Computed values

the aqueous cleavage of the Ga-P bond of Ga(OH)2(H2O)-PH2 (a cluster model of GaP) by acid hydrolysis with H3O⁺, 3 further explicit waters, etchant at 1 mol/L, hydrolysis by r2SCAN-D4/SMD//B3LYP-D4 (remark: this method missed its lab check; the change with temperature is unreliable; the metal has fewer neighbors than in many solids, so may react far more easily than its film; the metal may hold too few waters; ωB97M-V's barriers on metals are below measured ones) → log10(k_Eyring/s⁻¹) per bond at 80 °C with 1 mol/L etchant 5.2, log10(k_Eyring/s⁻¹) per bond at 160 °C with 1 mol/L etchant 5.6
aqueous-phase reaction of H2O with Si(SiH3)2F-SiH3 (Si cluster model) that breaks the Si-Si bond, 3 additional explicit water molecules, pure water, associative mechanism by ωB97M-V/C-PCM//B3LYP-D4 (remark: this method missed its lab check; the change with temperature is unreliable) → log10 of the pseudo-first-order Eyring rate constant per bond in s⁻¹ at 80 °C in pure water -5.5, log10 of the pseudo-first-order Eyring rate constant per bond in s⁻¹ at 160 °C in pure water -3.5
aqueous reaction of the HF2⁻ ion with B(OH)F-OSi(OH)3 (a model cluster for borosilicate glass) that breaks the B–O bond, with 3 extra explicit water molecules and 1 M etchant, via an associative route by r2SCAN-D4/SMD//B3LYP-D4 (remark: this method missed its lab check; the change with temperature is unreliable) → log10(k_Eyring/s⁻¹) per bond at 80 °C with 1 mol/L etchant 5.0
the aqueous cleavage of the Si-H bond of Si(OH)3-H by HF, 3 further explicit waters, etchant at 1 mol/L, associative path by PBE0-D3(BJ)/SMD//B3LYP-D4 (remark: this method missed its lab check; the change with temperature is unreliable) → log10(k_Eyring/s⁻¹) per bond at 80 °C with 1 mol/L etchant 1.7